[BLYP] Y3AgAl3Ge2 [P-62m], (10-10) surface, 18.1 Å film (remark: doubtful: it includes the strain energy of another functional's geometry): surface energy = 0.7 J/m2
[DFT (LDA)] Ba2MgAl2As4 (barium magnesium aluminum arsenide) [#12], (010) slab, 4.0 Å film (remark: doubtful: it includes the strain energy of another functional's geometry): surface energy = 0.7 J/m2